| Compound | Space group | Case | experiment | Theory | Result |
|---|---|---|---|---|---|
| monoclinic Hf2Li6O7 | C2/c | - | - | GGA-PBE | cell volume per atom 10 Å3/atom |
| HoCr2Fe4As6 | Cmcm | - | - | GGA-PBE | cell volume per atom 15 Å3/atom |
| tetragonal ordered Hf0.25Zr0.75O2 | P-4m2 | (001) plane strained biaxially by +1.5%, remaining dimensions unchanged | - | GGA-PBEsol | strain energy per atom 8.537 meV atom⁻¹; ⟨σ∥⟩ (tension positive) 8.550 GPa |
| wurtzite SiGe | P63mc | - | Si0.5Ge0.5 (alloy, amorphous): optical gap 1.43 eV (film, hydrogenated a-Si,Ge:H, about 50 at.% Ge, magnetron sputtered, Tauc plot) | PBE0 | theoretical band-gap energy 1.6 eV |
| SnSiS2Se2 | P2/m | - | - | rev-vdW-DF2 | formation energy per atom -0.4 eV/atom |
| TlCl | Fm-3m | +0.75% shear strain between [110] and [001] | - | GGA-PBE | average nearest-neighbor distance ⟨dNN⟩ 3.261 angstrom; shortest center-to-vertex distance in the Cl coordination polyhedron 3.261 angstrom; longest Cl bond length in the first coordination shell 3.261 angstrom |
| YZnIn | Imma | +3% uniaxial strain along [010] | - | CHGNet 0.3.0 (machine-learned potential) | cell volume per atom 23 Å3/atom |
| Ba2Mg2CoF10 | C2/m | - | - | r²SCAN | net magnetic moment μ 0.0 μB/atom |